DFT-r2SCAN predicts that Si on Zr's site next to Si on Zr's site in monoclinic ZrO2 (P21/c) (charge 0) (remark: such values missed their lab check, which had only other elements) has an initial-state Zr 3d core-level shift ΔEB with respect to the perfect crystal for the atom at 3.1 Å from the defect centre of 0.26 eV, an initial-state Zr 3d core-level shift ΔEB with respect to the perfect crystal for the atom at 4.0 Å from the defect centre of -0.07 eV and an initial-state Zr 3d core-level shift ΔEB with respect to the perfect crystal for the atom at 5.4 Å from the defect centre of 0.46 eV.